Crystal  Space group  Method  Result
Ra2YbSbO6  Fm-3m  HSE06 hybrid DFT  calculated bandgap 4.5 eV
monoclinic PdCaSrO3  C2/m, no. 12  r2SCAN meta-GGA  mean Bader charge on strontium atoms 1.55 e; mean Bader charge on calcium atoms 1.57 e; mean Bader charge on palladium atoms 0.73 e; mean Bader charge on oxygen atoms -1.28 e
rhombohedral Hf5Sc3As8  R-3m, no. 166  r2SCAN meta-GGA  position of the reflectivity dip 690 nm; reflectance at the dip 32 %
orthorhombic PdY2Si  Amm2, no. 38  r2SCAN meta-GGA  interband ε_2 at 3 eV 8.3; interband ε_2 at 5 eV 8.0